First-principles data

- ordered Cs<sub>1.5</sub>Rb<sub>0.5</sub>CuP (Pm): r2SCAN lattice constant a 6.314 angstrom, b 6.239 angstrom, c lattice constant 7.013 angstrom, volumetric mass density 4.342 g/cm^3, mean NN distance 2.893 angstrom, conventional unit cell angle β 111.2 degrees
- KIF2 (P63/mmc): HSE06 lattice constant a 4.424 angstrom, c lattice constant 12.61 angstrom, volumetric mass density 3.169 g/cm^3, mean NN distance 2.267 angstrom, smallest first-neighbour distance of potassium 2.762 angstrom, longest K–neighbour distance in the first coordination sphere 2.762 angstrom
- ordered Al<sub>1.5</sub>Ga<sub>0.5</sub>CO (Fmm2), -0.8% uniaxial strain along [010]: r2SCAN lattice constant a 6.552 angstrom, b 6.574 angstrom, c lattice constant 8.452 angstrom, volumetric mass density 3.771 g/cm^3, mean NN distance 1.912 angstrom, smallest first-neighbour distance of gallium 1.905 angstrom
- KHg<sub>2</sub>AlS<sub>4</sub> (I222), at 0.5 GPa: r2SCAN lattice constant a 6.449 angstrom, b 7.533 angstrom, c lattice constant 8.419 angstrom, volumetric mass density 4.835 g/cm^3, mean NN distance 2.429 angstrom, smallest first-neighbour distance of aluminum 2.266 angstrom
- Pb<sub>2</sub>SnSe<sub>2</sub>Te (P3m1): HSE06 lattice constant a 4.407 angstrom, c lattice constant 10.80 angstrom, volumetric mass density 7.485 g/cm^3, mean NN distance 3.075 angstrom
- LaIBr<sub>2</sub> (Cmc2<sub>1</sub>): r2SCAN+D3(BJ) lattice constant a 4.294 angstrom, b 13.46 angstrom, c lattice constant 9.596 angstrom, volumetric mass density 5.096 g/cm^3, mean NN distance 3.077 angstrom, smallest first-neighbour distance of iodine 3.295 angstrom
- Ti7MnGe4 (C2/m), +1.6% biaxial strain in the (001) plane: PBEsol lattice constant a 5.160 angstrom, b 14.31 angstrom, c lattice constant 5.056 angstrom, volumetric mass density 6.080 g/cm^3, mean NN distance 2.557 angstrom, smallest first-neighbour distance of manganese 2.528 angstrom
- NiAl2 (Fm-3m): r2SCAN lattice constant a 5.636 angstrom, volumetric mass density 4.180 g/cm^3, mean NN distance 2.440 angstrom, average distance between Al and its 4 nearest neighbours 2.440 angstrom
- MgAg<sub>2</sub>Cu (I4/mmm), +2.4% biaxial strain in the (110) plane: r2SCAN lattice constant a 4.070 angstrom, c lattice constant 7.943 angstrom, volumetric mass density 7.668 g/cm^3, mean NN distance 2.816 angstrom, smallest first-neighbour distance of magnesium 2.816 angstrom, longest Mg–neighbour distance in the first coordination sphere 2.939 angstrom
- TaAu<sub>2</sub>Ga (Cmmm): r2SCAN lattice constant a 4.197 angstrom, b 4.194 angstrom, c lattice constant 7.758 angstrom, volumetric mass density 15.68 g/cm^3, mean NN distance 2.850 angstrom, average distance between Ta and its 12 nearest neighbours 2.903 angstrom
- InGa<sub>5</sub>P<sub>5</sub>As (P3m1): r2SCAN lattice constant a 3.931 angstrom, c lattice constant 19.32 angstrom, volumetric mass density 4.452 g/cm^3, mean NN distance 2.380 angstrom
- Y<sub>2</sub>NiZnSi<sub>2</sub> (Pmm2): r2SCAN lattice constant a 4.000 angstrom, b 4.073 angstrom, c lattice constant 6.978 angstrom, volumetric mass density 5.229 g/cm^3, mean NN distance 2.529 angstrom, smallest first-neighbour distance of zinc 2.370 angstrom